{"compound": "Be₄O₃Te", "space_group": "P-43m, cubic", "method": "rMS-RPBEl", "V/N [Å^3/atom]": 10.7}
{"compound": "BaSc₂Y", "space_group": "P4/mmm, tetragonal", "method": "DFT (PBEsol)", "V/N [Å^3/atom]": 31.7}
{"compound": "FeGe₃La", "space_group": "I4mm, tetragonal", "system": "ε_biax = -2.25% in the (001) plane", "method": "r2SCAN meta-GGA", "remark": "without LO-TO splitting", "highest optical phonon frequency at Γ [cm⁻¹]": 312}
{"compound": "CsHgKO₂", "space_group": "I4mm, tetragonal", "method": "DFT (PBEsol)", "incompressibility [GPa]": 27}